Simulation summary

AuAl (P2<sub>1</sub>/m, #11) (Au-rich by 0.2 at.%, β = 92°) was studied in RPBE + transition-state theory with r²SCAN vibrations (remark: the same calculation in r2SCAN missed its lab check on diffusion in compounds; a lower path may exist), where its Arrhenius activation energy at 300 °C of the net-transport (not tracer) diffusivity of Au (across (001)) equals 0.87 eV, its log10 of the net-transport (not tracer) diffusivity of Au in cm²/s at 100 °C (across (001)) equals -17.6, its log10 of the net-transport (not tracer) diffusivity of Au in cm²/s at 300 °C (across (001)) equals -13.2 and its log10 of the net-transport (not tracer) diffusivity of Au in cm²/s at 400 °C (across (001)) equals -12.1.